r2SCAN predicts that hexagonal Zr₅Ge₃ (No. 193) (remark: metallic, and in good metals electrons carry most of the heat) has a κ_el at room temperature from the Wiedemann–Franz relation of 17 W m⁻¹ K⁻¹, a bulk/shear modulus ratio of 1.61, a longitudinal acoustic velocity of 5.77 km/s, a transverse elastic wave velocity v_t of 3.36 km/s, an average speed of sound of 3.73 km/s, a characteristic Debye temperature Θ of 410 K and a minimum lattice contribution to the thermal conductivity of 0.95 W m⁻¹ K⁻¹. r2SCAN predicts that SrNiGa6 (P4/mmm) (remark: metallic, and in good metals electrons carry most of the heat) has a κ_el at room temperature from the Wiedemann–Franz relation of 50 W m⁻¹ K⁻¹, a bulk/shear modulus ratio of 1.87, a longitudinal acoustic velocity of 4.50 km/s, a transverse elastic wave velocity v_t of 2.51 km/s, an average speed of sound of 2.80 km/s, a characteristic Debye temperature Θ of 316 K and a minimum lattice contribution to the thermal conductivity of 0.76 W m⁻¹ K⁻¹. r2SCAN predicts that hexagonal V₄ZnAlC₂ (No. 187) (remark: metallic, and in good metals electrons carry most of the heat) has a κ_el at room temperature from the Wiedemann–Franz relation of 15 W m⁻¹ K⁻¹, a bulk/shear modulus ratio of 1.49, a longitudinal acoustic velocity of 7.73 km/s, a transverse elastic wave velocity v_t of 4.60 km/s, an average speed of sound of 5.09 km/s, a characteristic Debye temperature Θ of 665 K and a minimum lattice contribution to the thermal conductivity of 1.8 W m⁻¹ K⁻¹. r2SCAN predicts that Ni3RhSi4 (Pm) (remark: metallic, and in good metals electrons carry most of the heat) has a κ_el at room temperature from the Wiedemann–Franz relation of 20 W m⁻¹ K⁻¹, a bulk/shear modulus ratio of 2.22, a longitudinal acoustic velocity of 6.80 km/s, a transverse elastic wave velocity v_t of 3.61 km/s, an average speed of sound of 4.03 km/s, a characteristic Debye temperature Θ of 518 K and a minimum lattice contribution to the thermal conductivity of 1.5 W m⁻¹ K⁻¹. r2SCAN predicts that Tb2Pd2In (P4/mbm) (remark: metallic, and in good metals electrons carry most of the heat) has a κ_el at room temperature from the Wiedemann–Franz relation of 21 W m⁻¹ K⁻¹, a bulk/shear modulus ratio of 2.64, a longitudinal acoustic velocity of 3.79 km/s, a transverse elastic wave velocity v_t of 1.90 km/s, an average speed of sound of 2.13 km/s, a characteristic Debye temperature Θ of 227 K and a minimum lattice contribution to the thermal conductivity of 0.54 W m⁻¹ K⁻¹. r2SCAN gives SrMgAg2In2 (P-3m1) (remark: metallic, and in good metals electrons carry most of the heat) a κ_el at room temperature from the Wiedemann–Franz relation of 44 W m⁻¹ K⁻¹, a bulk/shear modulus ratio of 2.11, a longitudinal acoustic velocity of 3.61 km/s, a transverse elastic wave velocity v_t of 1.94 km/s, an average speed of sound of 2.17 km/s, a characteristic Debye temperature Θ of 221 K and a minimum lattice contribution to the thermal conductivity of 0.49 W m⁻¹ K⁻¹. r2SCAN gives hexagonal YHfPd₄Al₂ (No. 187) (remark: metallic, and in good metals electrons carry most of the heat) a κ_el at room temperature from the Wiedemann–Franz relation of 35 W m⁻¹ K⁻¹, a bulk/shear modulus ratio of 2.99, a longitudinal acoustic velocity of 4.70 km/s, a transverse elastic wave velocity v_t of 2.26 km/s, an average speed of sound of 2.54 km/s, a characteristic Debye temperature Θ of 290 K and a minimum lattice contribution to the thermal conductivity of 0.75 W m⁻¹ K⁻¹. r2SCAN predicts that CaIr2GeSi (I4mm) (remark: metallic, and in good metals electrons carry most of the heat) has a κ_el at room temperature from the Wiedemann–Franz relation of 55 W m⁻¹ K⁻¹, a bulk/shear modulus ratio of 1.60, a longitudinal acoustic velocity of 5.05 km/s, a transverse elastic wave velocity v_t of 2.95 km/s, an average speed of sound of 3.27 km/s, a characteristic Debye temperature Θ of 377 K and a minimum lattice contribution to the thermal conductivity of 0.91 W m⁻¹ K⁻¹. r2SCAN predicts that orthorhombic Mn₃Ir₅ (No. 65) (remark: metallic, and in good metals electrons carry most of the heat) has an electronic contribution to the thermal conductivity (WF law, PBEsol, 300 K) of 46 W m⁻¹ K⁻¹, a bulk/shear modulus ratio of 1.59, a longitudinal acoustic velocity of 5.19 km/s, a transverse elastic wave velocity v_t of 3.04 km/s, an average speed of sound of 3.37 km/s, a characteristic Debye temperature Θ of 418 K and a minimum lattice contribution to the thermal conductivity of 1.1 W m⁻¹ K⁻¹. r2SCAN predicts that orthorhombic TiPdAu₂ (No. 59) (remark: metallic, and in good metals electrons carry most of the heat) has a κ_el at room temperature from the Wiedemann–Franz relation of 30 W m⁻¹ K⁻¹, a bulk/shear modulus ratio of 2.88, a longitudinal acoustic velocity of 4.24 km/s, a transverse elastic wave velocity v_t of 2.07 km/s, an average speed of sound of 2.32 km/s, a characteristic Debye temperature Θ of 274 K and a minimum lattice contribution to the thermal conductivity of 0.73 W m⁻¹ K⁻¹. r2SCAN gives monoclinic ZnAl (No. 8) (remark: metallic, and in good metals electrons carry most of the heat) a κ_el at room temperature from the Wiedemann–Franz relation of 170 W m⁻¹ K⁻¹, a bulk/shear modulus ratio of 2.83, a longitudinal acoustic velocity of 5.11 km/s, a transverse elastic wave velocity v_t of 2.51 km/s, an average speed of sound of 2.82 km/s, a characteristic Debye temperature Θ of 338 K and a minimum lattice contribution to the thermal conductivity of 0.92 W m⁻¹ K⁻¹. r2SCAN predicts that cubic HfAl₇ (No. 225) (remark: metallic, and in good metals electrons carry most of the heat) has a κ_el at room temperature from the Wiedemann–Franz relation of 49 W m⁻¹ K⁻¹, a bulk/shear modulus ratio of 2.72, a longitudinal acoustic velocity of 5.70 km/s, a transverse elastic wave velocity v_t of 2.83 km/s, an average speed of sound of 3.18 km/s, a characteristic Debye temperature Θ of 371 K and a minimum lattice contribution to the thermal conductivity of 0.97 W m⁻¹ K⁻¹. r2SCAN+rVV10 gives cubic DyBi (No. 225) (remark: metallic, and in good metals electrons carry most of the heat) an electronic thermal conductivity at room temperature from the Wiedemann–Franz law (r2SCAN) of 30 W m⁻¹ K⁻¹, a bulk/shear modulus ratio of 1.61, a longitudinal acoustic velocity of 3.37 km/s, a transverse elastic wave velocity v_t of 1.97 km/s, an average speed of sound of 2.18 km/s, a characteristic Debye temperature Θ of 207 K and a minimum lattice contribution to the thermal conductivity of 0.41 W m⁻¹ K⁻¹. r2SCAN predicts that tetragonal SrRuRhP₂ (No. 119) (remark: metallic, and in good metals electrons carry most of the heat) has a κ_el at room temperature from the Wiedemann–Franz relation of 25 W m⁻¹ K⁻¹, a bulk/shear modulus ratio of 2.10, a longitudinal acoustic velocity of 5.08 km/s, a transverse elastic wave velocity v_t of 2.74 km/s, an average speed of sound of 3.06 km/s, a characteristic Debye temperature Θ of 344 K and a minimum lattice contribution to the thermal conductivity of 0.84 W m⁻¹ K⁻¹. r2SCAN+rVV10 predicts that rhombohedral BaYTe₂ (No. 166) (remark: metallic, and in good metals electrons carry most of the heat) has an electronic thermal conductivity at room temperature from the Wiedemann–Franz law (r2SCAN) of 25 W m⁻¹ K⁻¹, a bulk/shear modulus ratio of 1.80, a longitudinal acoustic velocity of 3.82 km/s, a transverse elastic wave velocity v_t of 2.16 km/s, an average speed of sound of 2.40 km/s, a characteristic Debye temperature Θ of 219 K and a minimum lattice contribution to the thermal conductivity of 0.43 W m⁻¹ K⁻¹. r2SCAN predicts that rhombohedral Ca₂Pt₃Cu (No. 166) (remark: metallic, and in good metals electrons carry most of the heat) has a κ_el at room temperature from the Wiedemann–Franz relation of 39 W m⁻¹ K⁻¹, a bulk/shear modulus ratio of 2.31, a longitudinal acoustic velocity of 4.27 km/s, a transverse elastic wave velocity v_t of 2.24 km/s, an average speed of sound of 2.50 km/s, a characteristic Debye temperature Θ of 284 K and a minimum lattice contribution to the thermal conductivity of 0.71 W m⁻¹ K⁻¹. r2SCAN predicts that RhCu7 (Fm-3m) (remark: metallic, and in good metals electrons carry most of the heat) has a κ_el at room temperature from the Wiedemann–Franz relation of 120 W m⁻¹ K⁻¹, a bulk/shear modulus ratio of 3.11, a longitudinal acoustic velocity of 5.11 km/s, a transverse elastic wave velocity v_t of 2.42 km/s, an average speed of sound of 2.72 km/s, a characteristic Debye temperature Θ of 356 K and a minimum lattice contribution to the thermal conductivity of 1.1 W m⁻¹ K⁻¹. r2SCAN predicts that tetragonal Mg₂TiRh₅B₂ (No. 127) (remark: metallic, and in good metals electrons carry most of the heat) has a κ_el at room temperature from the Wiedemann–Franz relation of 50 W m⁻¹ K⁻¹, a bulk/shear modulus ratio of 2.11, a longitudinal acoustic velocity of 6.36 km/s, a transverse elastic wave velocity v_t of 3.43 km/s, an average speed of sound of 3.83 km/s, a characteristic Debye temperature Θ of 485 K and a minimum lattice contribution to the thermal conductivity of 1.3 W m⁻¹ K⁻¹. r2SCAN gives orthorhombic HoRu₂SiC (No. 63) (remark: metallic, and in good metals electrons carry most of the heat) an electronic contribution to the thermal conductivity (WF law, PBEsol, 300 K) of 20 W m⁻¹ K⁻¹, a bulk/shear modulus ratio of 2.39, a longitudinal acoustic velocity of 5.83 km/s, a transverse elastic wave velocity v_t of 3.02 km/s, an average speed of sound of 3.38 km/s, a characteristic Debye temperature Θ of 410 K and a minimum lattice contribution to the thermal conductivity of 1.1 W m⁻¹ K⁻¹. r2SCAN predicts that orthorhombic TiVP (No. 62) (remark: metallic, and in good metals electrons carry most of the heat) has an electronic contribution to the thermal conductivity (WF law, PBEsol, 300 K) of 22 W m⁻¹ K⁻¹, a bulk/shear modulus ratio of 1.56, a longitudinal acoustic velocity of 8.26 km/s, a transverse elastic wave velocity v_t of 4.85 km/s, an average speed of sound of 5.38 km/s, a characteristic Debye temperature Θ of 673 K and a minimum lattice contribution to the thermal conductivity of 1.8 W m⁻¹ K⁻¹. r2SCAN predicts that CaAg10Al2 (Fmmm) (remark: metallic, and in good metals electrons carry most of the heat) has an electronic contribution to the thermal conductivity (WF law, PBEsol, 300 K) of 76 W m⁻¹ K⁻¹, a bulk/shear modulus ratio of 3.26, a longitudinal acoustic velocity of 3.94 km/s, a transverse elastic wave velocity v_t of 1.84 km/s, an average speed of sound of 2.07 km/s, a characteristic Debye temperature Θ of 233 K and a minimum lattice contribution to the thermal conductivity of 0.61 W m⁻¹ K⁻¹. r2SCAN gives tetragonal YNiGa₅ (No. 123) (remark: metallic, and in good metals electrons carry most of the heat) a κ_el at room temperature from the Wiedemann–Franz relation of 44 W m⁻¹ K⁻¹, a bulk/shear modulus ratio of 1.90, a longitudinal acoustic velocity of 4.71 km/s, a transverse elastic wave velocity v_t of 2.62 km/s, an average speed of sound of 2.92 km/s, a characteristic Debye temperature Θ of 336 K and a minimum lattice contribution to the thermal conductivity of 0.83 W m⁻¹ K⁻¹. r2SCAN predicts that tetragonal BaMgGaSn₂ (No. 119) (remark: metallic, and in good metals electrons carry most of the heat) has an electronic contribution to the thermal conductivity (WF law, PBEsol, 300 K) of 13 W m⁻¹ K⁻¹, a bulk/shear modulus ratio of 3.60, a longitudinal acoustic velocity of 3.20 km/s, a transverse elastic wave velocity v_t of 1.44 km/s, an average speed of sound of 1.62 km/s, a characteristic Debye temperature Θ of 158 K and a minimum lattice contribution to the thermal conductivity of 0.36 W m⁻¹ K⁻¹. r2SCAN predicts that monoclinic Ag₂Au₈In (No. 12) (remark: metallic, and in good metals electrons carry most of the heat) has a κ_el at room temperature from the Wiedemann–Franz relation of 96 W m⁻¹ K⁻¹, a bulk/shear modulus ratio of 5.62, a longitudinal acoustic velocity of 3.14 km/s, a transverse elastic wave velocity v_t of 1.19 km/s, an average speed of sound of 1.35 km/s, a characteristic Debye temperature Θ of 152 K and a minimum lattice contribution to the thermal conductivity of 0.44 W m⁻¹ K⁻¹. r2SCAN gives hexagonal ordered ScTe₀.₅Se₀.₅ (No. 194) (remark: metallic, and in good metals electrons carry most of the heat) a κ_el at room temperature from the Wiedemann–Franz relation of 19 W m⁻¹ K⁻¹, a bulk/shear modulus ratio of 1.83, a longitudinal acoustic velocity of 5.01 km/s, a transverse elastic wave velocity v_t of 2.82 km/s, an average speed of sound of 3.13 km/s, a characteristic Debye temperature Θ of 330 K and a minimum lattice contribution to the thermal conductivity of 0.74 W m⁻¹ K⁻¹. r2SCAN gives tetragonal ordered Ta₀.₈Nb₀.₂ (No. 87) (remark: metallic, and in good metals electrons carry most of the heat) a κ_el at room temperature from the Wiedemann–Franz relation of 37 W m⁻¹ K⁻¹, a bulk/shear modulus ratio of 3.35, a longitudinal acoustic velocity of 4.29 km/s, a transverse elastic wave velocity v_t of 1.98 km/s, an average speed of sound of 2.23 km/s, a characteristic Debye temperature Θ of 253 K and a minimum lattice contribution to the thermal conductivity of 0.67 W m⁻¹ K⁻¹. r2SCAN gives tetragonal RhPdIn₂ (No. 123) (remark: metallic, and in good metals electrons carry most of the heat) a κ_el at room temperature from the Wiedemann–Franz relation of 50 W m⁻¹ K⁻¹, a bulk/shear modulus ratio of 4.69, a longitudinal acoustic velocity of 4.26 km/s, a transverse elastic wave velocity v_t of 1.73 km/s, an average speed of sound of 1.96 km/s, a characteristic Debye temperature Θ of 228 K and a minimum lattice contribution to the thermal conductivity of 0.65 W m⁻¹ K⁻¹. r2SCAN predicts that hexagonal HoNi₄B (No. 191) (remark: metallic, and in good metals electrons carry most of the heat) has a κ_el at room temperature from the Wiedemann–Franz relation of 40 W m⁻¹ K⁻¹, a bulk/shear modulus ratio of 2.09, a longitudinal acoustic velocity of 5.56 km/s, a transverse elastic wave velocity v_t of 3.01 km/s, an average speed of sound of 3.35 km/s, a characteristic Debye temperature Θ of 436 K and a minimum lattice contribution to the thermal conductivity of 1.2 W m⁻¹ K⁻¹. r2SCAN predicts that hexagonal Ba₂Zn₂SnSi (No. 187) (remark: metallic, and in good metals electrons carry most of the heat) has an electronic contribution to the thermal conductivity (WF law, PBEsol, 300 K) of 12 W m⁻¹ K⁻¹, a bulk/shear modulus ratio of 1.49, a longitudinal acoustic velocity of 3.99 km/s, a transverse elastic wave velocity v_t of 2.37 km/s, an average speed of sound of 2.63 km/s, a characteristic Debye temperature Θ of 253 K and a minimum lattice contribution to the thermal conductivity of 0.51 W m⁻¹ K⁻¹. r2SCAN gives Ru (P63/mmc) (remark: metallic, and in good metals electrons carry most of the heat) a κ_el at room temperature from the Wiedemann–Franz relation of 50 W m⁻¹ K⁻¹, a bulk/shear modulus ratio of 1.68, a longitudinal acoustic velocity of 6.98 km/s, a transverse elastic wave velocity v_t of 4.02 km/s, an average speed of sound of 4.47 km/s, a characteristic Debye temperature Θ of 558 K and a minimum lattice contribution to the thermal conductivity of 1.5 W m⁻¹ K⁻¹. In the lab, Ru (A3, P63/mmc) shows a Debye temperature of 580 K. In the lab, Ru (hcp, P63/mmc) shows a longitudinal speed of sound of 6530 m/s, or 6.53 km/s (293 K) and a transverse speed of sound of 3740 m/s. r2SCAN predicts that tetragonal BaPt₂In₂ (No. 139) (remark: metallic, and in good metals electrons carry most of the heat) has a κ_el at room temperature from the Wiedemann–Franz relation of 38 W m⁻¹ K⁻¹, a bulk/shear modulus ratio of 4.06, a longitudinal acoustic velocity of 3.27 km/s, a transverse elastic wave velocity v_t of 1.41 km/s, an average speed of sound of 1.59 km/s, a characteristic Debye temperature Θ of 164 K and a minimum lattice contribution to the thermal conductivity of 0.40 W m⁻¹ K⁻¹. r2SCAN predicts that tetragonal CaHf₂Ir₂ (No. 139) (remark: metallic, and in good metals electrons carry most of the heat) has a κ_el at room temperature from the Wiedemann–Franz relation of 25 W m⁻¹ K⁻¹, a bulk/shear modulus ratio of 3.80, a longitudinal acoustic velocity of 3.85 km/s, a transverse elastic wave velocity v_t of 1.70 km/s, an average speed of sound of 1.92 km/s, a characteristic Debye temperature Θ of 204 K and a minimum lattice contribution to the thermal conductivity of 0.51 W m⁻¹ K⁻¹.